DFT results

At the G0W0@r2SCAN (with r2SCAN's spin-orbit coupling added) level, CsAsH2 [Cmcm] shows a minimum vertical band gap from one-shot GW with spin-orbit coupling of 3.62 eV and a theoretical G₀W₀+SOC gap difference Eg(direct) − Eg(fundamental) of 0.36 eV.
According to r2SCAN, RbNaZnTe2 [C2/m, #12] has a theoretical density of 3.77 g/cm³, an E_compound − E_competing phases of 48 meV/atom and a cohesion energy of 2.50 eV atom⁻¹.
According to Boltzmann equation in r2SCAN, Rb5TaCu2P4 [P21/c] has a proportion of the phonon thermal conductivity due to interband tunnelling at 300 K in r2SCAN of 38 %, a Tr(κL)/3 at 300 K from DFT (r2SCAN) and the Boltzmann transport equation of 0.43 W/(m K), a ratio of largest to smallest principal lattice thermal conductivity at 300 K from the phonon Boltzmann equation at the r²SCAN level of 1.72, a 300 K lattice thermal conductivity (LTC) in the lowest-κ direction from r2SCAN Boltzmann transport calculations of 0.35 W/(m K) and a mode-averaged phonon linewidth normalized by frequency at 300 K with the r2SCAN meta-GGA of 3.9 %.
According to r2SCAN+rVV10, ZrTi3C2F4 [Pm] has a formation energy of -2.43 eV atom⁻¹.